We ran HSE on rhombohedral In5As2Sb3 (R3m, #160) and found that its calculated band gap is 0.00 eV. In experiments on InAs0.4Sb0.6 (alloy, F-43m), the optical gap is 0.1 eV (298 K, approximate composition of gap minimum; may be raised by Moss-Burstein shift, optical absorption).